First-principles data

We ran LDA on (In, Cl) co-doped rutile TiO2 with 1 In replacing Ti and 1 Cl replacing O in 16 formula units (space group Cm, lowest-energy configuration sampled, fully relaxed at zero pressure, a ≤ b in the parent rutile frame) (remark: not checked against measurements; the rutile cell can't hold a distortion that may lower it; the cell is polar, so this may be a frozen ferroelectric's response; undoped rutile TiO2 comes out much too soft; includes local shifts around the defects) and found that its ionic dipole moment per unit volume from formal charges is 5.9 μC/cm2.

We ran r2SCAN+rVV10 on SrTiO3 perovskite with 2 Er on Ti sites and 1 oxygen vacancy per 8 f.u. (stress-free P1 cell, most stable ordering found, pseudocubic frame with a ≤ b ≤ c) (remark: not checked against measurements; the cell is polar, so this may be a frozen ferroelectric's response; omits the quantum motion that keeps real SrTiO3 non-polar; includes local shifts around the defects) and found that its ionic dipole moment per unit volume from formal charges is 12.8 μC/cm2.